DFT results

| Compound | Space group | Case | experimental value | Functional | Remark | Formation energy per atom [eV atom⁻¹] |
|---|---|---|---|---|---|---|
| rhombohedral MgHgSe2 | R3m | - | - | PET-OMat-S (machine-learned potential) | - | -0.7 |
| NbCrN | P4/nmm | - | - | DFT-PBE | - | -0.8 |
| BeZn4S5 | I-4m2 | - | - | LAK | doubtful: it includes the strain energy of another functional's geometry | -1.1 |
| MoSiC2 | P63mc | - | - | r2SCAN+rVV10+SOC | - | 0.2 |
| orthorhombic Pb7Sn | Pmm2 | - | - | DFT (LDA) | - | 0.2 |
| InGaPAs | P1 | P1 order with 58% unlike pairs | - | MACE-MPA-0 (machine-learned potential) | - | -0.3 |
| orthorhombic TaLiO3 | Cmcm | - | TaLiO3 (hexagonal, R3c): formation enthalpy = -1419.2 kJ/mol, or -2.9418 eV/atom (298 K) | DFT-PBEsol | - | -2.6 |
| orthorhombic Al3TaLaCa3O12 | Amm2 | - | - | vdW-DF-C09 | - | -3.4 |
| tetragonal ZrHf3Se8 | I-42m | - | - | DFT-PBEsol | - | -1.1 |
| trigonal YAlO3 | P3m1 | - | YAlO3 (perovskite, Pnma): formation enthalpy = -1813.4 kJ/mol (298 K) | DFT-r2SCAN | doubtful: it includes the strain energy of another functional's geometry | -3.3 |
| monoclinic NiPd4Ti3Si8 | Pm | - | - | RPBE | doubtful: it includes the strain energy of another functional's geometry | -0.4 |
| orthorhombic SnGe2WO8 | Cmm2 | - | - | DFT-PBEsol | - | -1.8 |